| Formula | System | Method | Remark | Adsorption energy (negative if bound) [eV] |
|---|---|---|---|---|
| AlMe2Cl adsorbed on α-quartz SiO2(0001) with 9.7 F per nm² | coverage 0.70 per nm², intact | RPA@PBEsol//r2SCAN+rVV10 | not checked against measurements; counts from the monomer, though the vapour can be largely dimers; at best metastable, as a reacted form is lower in r2SCAN+rVV10 | -0.37 |
| HCl adsorption on Si(100)-2×1 with a single Br on each atom of every dimer | coverage 0.85 per nm², intact | RPBE-D3//r2SCAN+rVV10 | not checked against measurements | -0.18 |
| SF6 on an amorphous HfO2 film surface with [OH] = 6.7 nm⁻² | coverage 0.84 per nm², intact | ωB97M-V//r2SCAN+rVV10 | not checked against measurements; one small patch, and a learned potential made the glass | -0.48 |
| NH adsorbed on bare α-Al2O3(0001) | coverage 0.73 per nm², intact | r2SCAN+rVV10 | not checked against measurements | -1.64 |